{"formula": "Al4Te2SeS", "sg": "P3m1", "xc": "LDA", "V/N [Å³/atom]": 25.8}